We ran r2SCAN on an O atom (bonded to 1 In, 1 Ga and 1 Zn; 3.53 Å from the defect) at interstitial H (charge -1; as a hydroxyl; nearest metals Zn at 2.4 Å, Zn at 2.4 Å, In at 2.5 Å, Ga at 2.6 Å and In at 2.6 Å) in a-InGaZnO4 obtained at a quenching rate of 270 K ps⁻¹ (remark: not checked against measurements; a learned potential made the glass; metals trap two of the electrons, and in HSE06 such forms are almost never as stable as charge +1; without the cell's charged background, about 0.2 eV higher per unit of positive charge; with the core hole its sign may differ) and found that its initial-state ΔBE(O 1s) vs. the O mean in the defect-free film is -0.02 eV and its initial-state chemical shift of the O 1s XPS binding energy from the same atom's defect-free value is 0.13 eV.